Simulation summary

- Ni4PdPt3 in I4/mmm: HSEsol density of states within about 0.2 eV of the Fermi level 0.368 states/eV per atom, spin polarisation near the Fermi level -40.27 %, largest spin moment on one atom 1.279 μB
- Ge$_{7}$STe$_{6}$ in R$\bar{3}$m, No. 166: DFT (r2SCAN) volume 25.5 Å³/atom